DFT results

## BaSc8Sn2Te8 (P2/m)
DFT (r2SCAN) results
calculated electronic band gap: 0.00 eV

## Li2AcInSe4 (I-42m)
DD-RSH-CAM with spin-orbit coupling results
calculated electronic band gap: 3.14 eV

## HgCd3In8Se16 (P-42m)
DD-r2SCANH with spin-orbit coupling results
calculated electronic band gap: 1.95 eV

## Ba7CuNb16O48 (Pm)
r2SCANh results
calculated electronic band gap: 2.61 eV

## Zr2Nb2C3As (R-3m)
DFT (r2SCAN) results
calculated electronic band gap: 0.00 eV

## PdPtS2 (P42/m)
r2SCAN+rVV10 results
calculated electronic band gap: 0.16 eV

## Rb3La2AuS4 (P2/m)
hybrid DFT (HSE06) results
calculated electronic band gap: 1.30 eV

## ZnMoN2 (P63mc)
r2SCANh results
calculated electronic band gap: 0.79 eV

## Ga3AsO6 (R3m)
hybrid DFT (HSE06) results
calculated electronic band gap: 4.72 eV

## Ba2SrTi2O7 (I4/mmm)
hybrid DFT (HSE06) results
calculated electronic band gap: 3.45 eV

## Ga2GeO5 (Pnnm)
hybrid DFT (HSE06) results
calculated electronic band gap: 4.50 eV

## IrTaO4 (I41md)
DFT (r2SCAN) results
calculated electronic band gap: 1.40 eV

## Li6PbZnF12 (R-3)
hybrid DFT (HSE06) results
calculated electronic band gap: 4.42 eV

## K2TaNbO6 (P4mm)
DFT (r2SCAN) results
calculated electronic band gap: 2.27 eV
expt.: KTa0.5Nb0.5O3 (alloy): band gap 3.6 eV

## Mg4Ru7Ge6 (Im-3m)
DFT (r2SCAN) results
calculated electronic band gap: 0.00 eV

## ZnZr2N2Se2 (R3m)
DFT (r2SCAN) results
calculated electronic band gap: 0.77 eV

## NaAsTe (R-3)
DFT (r2SCAN) results
calculated electronic band gap: 1.18 eV

## MgBe4TeSe4 (P21)
hybrid DFT (HSE06) results
calculated electronic band gap: 3.92 eV

## Pb2SnO4 (lead-tin yellow type I) (Pbam)
HSE06+D3 results
calculated electronic band gap: 3.14 eV

## AgZn2InS4 (Pc)
hybrid DFT (HSE06) results
calculated electronic band gap: 2.21 eV
expt.: Ag0.5In0.5ZnS2 (alloy): optical gap 1.95 eV (solid solution of ZnS and AgInS2)

## IrSbS (Pca21)
hybrid DFT (HSE06) results
calculated electronic band gap: 1.82 eV

## LuHfTaO6 (P21/c)
hybrid DFT (HSE06) results
calculated electronic band gap: 6.09 eV

## RhPdGa2 (P4/mmm)
DFT (r2SCAN) results
calculated electronic band gap: 0.00 eV

## Ca7Mn16BeAs16 (Cm)
hybrid DFT (HSE06) results
calculated electronic band gap: 0.73 eV